formula & system & theory & remark & result \\
\hline
dissociation of adsorbed MoOBr3 into adsorbed MoBr3 and O on Mo(321) & - & harmonic transition-state theory on optB88-vdW//rev-vdW-DF2 & the same calculation in rev-vdW-DF2 missed its lab check on barriers; further bonds break past the saddle & log10 of the forward rate coefficient in s⁻¹ at 200 °C 7.9; log10 of the forward rate coefficient in s⁻¹ at 300 °C 8.9; log10 of the forward rate coefficient in s⁻¹ at 400 °C 9.6 \\
reaction SiF* → F* + Si* on Ru/Si-terminated CsCl-type RuSi(110) & - & harmonic transition-state theory on RPBE//rev-vdW-DF2 & - & log10 of the forward rate coefficient in s⁻¹ at 200 °C 0.3; log10 of the forward rate coefficient in s⁻¹ at 300 °C 2.4; log10 of the forward rate coefficient in s⁻¹ at 400 °C 3.9; log10(k_rev/s⁻¹) at 300 °C, per site at unit coverages 10.8 \\
the reaction Ir(hfac)(CO)* → Ir(CO)* + hfac* on Ir(211) & hfac: hexafluoroacetylacetonate & harmonic transition-state theory on optB88-vdW//rev-vdW-DF2 & the same calculation in rev-vdW-DF2 missed its lab check on barriers; no saddle was found on the path & log10 of the forward rate coefficient in s⁻¹ at 200 °C 11.9; log10 of the forward rate coefficient in s⁻¹ at 300 °C 12.4; log10 of the forward rate coefficient in s⁻¹ at 400 °C 12.7; log10(k_rev/s⁻¹) at 300 °C, per site at unit coverages 9.0 \\
reaction Ru(EtCp)(dmpd)* → Ru(CH3C(CH)CHC(CH2)CH3)(EtCp)* + H* on Ru(0001) precovered with 0.6 dmpd per nm² & 1.59 nm² cell, dmpd: 2,4-dimethylpentadienyl & harmonic transition-state theory on r²SCAN+rVV10//rev-vdW-DF2 & the same calculation in rev-vdW-DF2 missed its lab check on clean surfaces' barriers; may be too fast, as any rise to the separated fragments isn't counted & log10 of the forward rate coefficient in s⁻¹ at 200 °C 9.3; log10 of the forward rate coefficient in s⁻¹ at 300 °C 9.6; log10 of the forward rate coefficient in s⁻¹ at 400 °C 9.8 \\